DFT results

[DFT-PBE] niccolite (nickel monoarsenide), +2% biaxial strain in the (10-10) plane (remark: without LO-TO splitting): maximum zone-center phonon frequency (no LO-TO splitting) = 261 cm⁻¹
[PET-OMat-S (machine-learned potential)] ordered In0.5Al0.5Sb in R3m, +4.5% shear strain between [1-100] and [0001] (remark: without LO-TO splitting): maximum zone-center phonon frequency (no LO-TO splitting) = 294 cm⁻¹